1. CuPd5 (C2/m): r2SCAN meta-GGA compression modulus 180 GPa
2. C24H31BN9Tl (R3m): r2SCAN+rVV10 valence-band hole effective mass within the ab plane 1.1 m0, c-axis hole effective mass 3.9 m0